First-principles data

1. TiAl on ZnTe(001): DFT-r2SCAN interfacial energy γ 0.730 J m-2
2. In$_x$Ga$_{1-x}$As (x = 0.75)/In$_{0.1875}$Al$_{0.8125}$As$_{0.625}$Sb$_{0.375}$ heterojunction, pseudomorphic on InP(001): HSE06 + spin-orbit coupling conduction-band edge of the second layer above that of the first layer 1.10 eV, valence-band edge of the first layer above that of the second layer 0.0380 eV, calculated bandgap of the first layer 0.448 eV, calculated bandgap of the second layer 1.59 eV
3. Pnnm CaCl$_2$(010) on top of C2/m BiSe$_2$(100): r2SCAN+rVV10 work of separation 0.446 J m-2, shortest interatomic distance across the interface 2.82 Å, dipole-induced potential shift at the interface 0.601 eV
4. C2/c Nb$_2$O$_5$(100)/4H SiC(11$\bar{2}$0) heterojunction: r2SCAN+rVV10 with HSE06 band edges valence-band edge of the film above that of the substrate -2.10 eV, conduction-band edge of the film above that of the substrate -1.13 eV
5. P2$_1$/c Ag$_2$SiS$_3$(10$\bar{1}$) on top of I4$_1$/amd HfSiO$_4$(100): r2SCAN+rVV10 work of separation 0.465 J m-2, shortest interatomic distance across the interface 1.70 Å, dipole-induced potential shift at the interface 1.08 eV
6. Fm$\bar{3}$m Al(111) on top of R$\bar{3}$ NiTiO$_3$(0001): r2SCAN+rVV10 shortest interatomic distance across the interface 1.80 Å, dipole-induced potential shift at the interface 0.863 eV
7. CuBeAlSi2S7 (P61): DFT-HSE06 calculated minimum direct energy gap 2.78 eV
8. La$_2$ScAlO$_6$ (#87): DFT-r2SCAN heat of formation -3.70 eV atom⁻¹